Simulation summary

hybrid DFT (HSE06) gives Hf on Si's site next to a vacancy of O in alpha-quartz SiO2 (space group P3221) (charge -1, spin 1/2, about C1 symmetry, nucleus: O with 2 Si at 1.59 to 1.68 Å, 3.82 Å from the atom with the most spin) (remark: a lower, rearranged state exists) an isotropic hyperfine parameter a for ¹⁷O of -25.5 MHz, an axial component of the ¹⁷O hyperfine tensor, (A∥ − A$_{iso}$)/2 of -2.21 MHz, an oxygen-17 quadrupole coupling constant (QCC) of -4.91 MHz, an EFG asymmetry parameter η of 0.35, a ∫(ρ↑ − ρ↓) dV over the atom's Voronoi cell of 0.022 electrons and an atomic s spin population ρ$_{s}$ (PAW sphere) of 0.003 electrons.
harmonic transition-state theory on r2SCAN+rVV10//rev-vdW-DF2 gives CH$_{3}$CH$_{2}$I* dissociation to CH$_{3}$CHI* + H* at the (111) surface of copper (remark: the same calculation in rev-vdW-DF2 missed its lab check on barriers) a log10(k$_{f}$/s⁻¹) at 200 °C of -0.8, a log10(k$_{f}$/s⁻¹) at 300 °C of 1.5, a log10(k$_{f}$/s⁻¹) at 400 °C of 3.2, a log10 of the reverse rate constant in s⁻¹ at 300 °C, per site at unit coverages of 5.3 and a log10 of the reaction probability per gas-surface collision at 300 °C of -7.1.
detailed balance with unit sticking on RPBE//rev-vdW-DF2 predicts that Al(N(CH$_{3}$)$_{2}$)Cl$_{2}$ adsorbate on Al$_{3}$Ta(110) with Al termination (remark: the same calculation in rev-vdW-DF2 missed its lab check on binding energies) has a base-10 logarithm of the desorption rate constant in s⁻¹ at 200 °C of 2.9, a base-10 logarithm of the desorption rate constant in s⁻¹ at 300 °C of 5.6 and a base-10 logarithm of the desorption rate constant in s⁻¹ at 400 °C of 7.4.
r2SCAN-D4/SMD//B3LYP-D4 with 12 explicit outer waters gives the complexation of aqueous [Hf(OH)$_{4}$(H$_{2}$O)$_{2}$] by H$_{2}$O$_{2}$ to form [Hf(HO$_{2}$)(OH)$_{3}$(H$_{2}$O)$_{2}$] with loss of H$_{2}$O (ligand, in any protonation state: peroxide) (remark: not checked against measurements, and ωB97M-V/SMD's mean absolute error on binding constants is 1.8 log units) a log10(K$_{eq}$) at T = 25 °C of 5.4.
DFT (r2SCAN) gives a single Cl-for-O substitution in an amorphous oxide with cation composition In:Ga:Zn = 1:2:1 (charge +1, as a chloride ion, with Cl bonded to Ga at 2.38 Å, Zn at 2.46 Å) (remark: a learned potential made the glass) a maximum harmonic wavenumber ν̃_max of the defect atoms, host held fixed of 250 cm-1 and an AIM charge q(Cl) of that atom of -0.65 e.
rev-vdW-DF2 gives the reaction CH2CH* + O* → CH2C* + OH* on Ru(10-11) a C-H bond length in the transition state (breaking bond) of 1.29 Å, a length of the forming H-O bond in the transition state of 1.44 Å, an absolute value of the transition-state imaginary frequency, frozen slab of 1059 cm-1, a net adsorbate charge at the transition state from Bader analysis of -1.13 e and an E$_{ZPE}$(TS) − E$_{ZPE}$(IS) of -0.16 eV.
hybrid DFT (HSE06) gives Au/2H-WS$_{2}$ (adatom on a free-standing monolayer, ε$_{xx}$ = ε$_{yy}$ = +4%) a stable defect charge q (E$_{F}$ = midgap) of 0.00 e, a maximum stable defect charge q$_{max}$ of 1 e and a lower limit of the stable charge-state range of 0.00 e.
DFT (r2SCAN) predicts that HfIr3 (space group Pm-3m) (remark: not checked against measurements) has a ρ₀λ figure of merit in the constant-mean-free-path approximation of 8.44 ×10⁻¹⁶ Ω m².